DFT results

| formula | system | method | transition-state Bader charge of the reacting Sc atom [e] | transition-state Bader charge of the reacting F atom [e] | transition-state Bader charge of the reacting B atom [e] | transition-state Bader charge of the reacting Cl atom [e] |
|---|---|---|---|---|---|---|
| ScF3(100) at its fivefold site | ligand transfer F* + BCl3 → Cl* + BFCl2, which hands Cl to a top Sc atom (originally bonded to 5 F), 1.62 nm² cell | r2SCAN+rVV10 | 2.26 | -0.86 | 2.20 | -0.67 |